monoclinic Ba2P7I (P21/m, #11), neutral vacant Ba site (Va_Ba) (next to 1 I and 10 P), 40-atom cell, from the pure elements by DFT-r2SCAN -> defect formation enthalpy ΔHf 6.19 eV
monoclinic Ge7S2Se2Te3 (Cm, #8), neutral vacant Se site (Va_Se) (site 2 of 2), 56-atom cell, from the pure elements by DFT-HSE06 (remark: doubtful: it includes the strain energy of another functional's geometry) -> defect formation enthalpy ΔHf 2.73 eV
Sc5CuZn4 (P4/mmm), neutral Cu-on-Sc antisite (site 3 of 3), 40-atom cell, from the pure elements by DFT-PBEsol -> defect formation enthalpy ΔHf 1.01 eV
tetragonal Sc3PdAg2 (P4/mmm, #123), neutral vacant Pd site (Va_Pd), 24-atom cell, from the pure elements by DFT-PBEsol -> defect formation enthalpy ΔHf 2.47 eV